First-principles data

With DFT (r2SCAN), we obtain for the (10-1) surface plane of monoclinic MnPd15S16 (space group C2/m, #12) a surface formation energy of 0.96 J m⁻².
Calculations on the (110) surface plane of orthorhombic GeS2 (germanium disulfide) (space group Ibam, #72) with DFT (r2SCAN) yield a surface formation energy of 0.03 J m⁻².